{"compound": "NiNbO4", "space_group": "P2/c", "system": "(001) surface, 7.5 Å film", "method": "PBEsol", "largest local magnetic moment (spin contribution) [Bohr magnetons]": 0.692}
{"compound": "Ga4As3N", "space_group": "P-43m", "method": "revPBE", "remark": "doubtful", "density of electronic states g(E) within roughly 0.4 eV on either side of the Fermi level [states/eV per atom]": 0.093}
{"compound": "Al6As", "space_group": "R-3m", "method": "r2SCAN", "lattice parameter a [Å]": 8.235, "length of lattice vector c [Å]": 17.78}
{"compound": "Fe2PtNi", "space_group": "Pmmm", "system": "(110) surface plane, 8.5 Å film", "method": "PBE", "WF [eV]": 4.86}
{"compound": "stishovite (SiO2)", "space_group": "P4_2/mnm", "system": "(101) surface plane, 4.5 Å film", "method": "PBEsol", "E_vac − E_CBM [eV]": 2.30, "expt.": "SiO2 (amorphous): electron affinity = 0.9 eV (298 K)"}
{"compound": "NiFe", "space_group": "C2", "method": "PBEsol", "lattice parameter a [Å]": 4.301, "lattice constant b [Å]": 7.499, "length of lattice vector c [Å]": 4.296, "ρ [g/cm³]": 8.787, "average nearest-neighbor distance [Å]": 2.453, "β (conventional cell) [deg]": 110.4, "expt.": "NiFe (tetrataenite, P4/mmm): density = 8.275 g/cm³ (calculated from cell)"}
{"compound": "WN", "space_group": "P6_3/mmc", "method": "PBEsol", "lattice parameter a [Å]": 2.836, "length of lattice vector c [Å]": 11.51}
{"compound": "Cs4TeSe5", "space_group": "Cm", "method": "revPBE", "electron effective mass m* [mₑ]": 0.55}
{"compound": "NbWSe4", "space_group": "P-3m1", "system": "Cr dopant on a W site, 1 in 6", "method": "GFN1-xTB (tight binding)", "remark": "doubtful: it relaxed to a cell whose proportions differ from the given one's by over 8%", "density of electronic states g(E) within roughly 0.4 eV on either side of the Fermi level [states/eV per atom]": 0.623}
{"compound": "CdI2-type PtSe2", "system": "two-dimensional structure, 1 layer", "method": "PBE+D3(BJ)", "energy of cleavage [J m-2]": 0.65}
{"compound": "AgCrP2Se6", "space_group": "C2", "system": "two-dimensional structure, 1 layer", "method": "r2SCAN", "net magnetic moment μ [Bohr magnetons per atom]": 0.30}
{"compound": "LaRu2Si2", "space_group": "I4/mmm", "system": "neutral vacant Si site, 25-atom cell, from the pure elements", "method": "PBEsol", "defect formation enthalpy ΔHf [eV]": 4.78}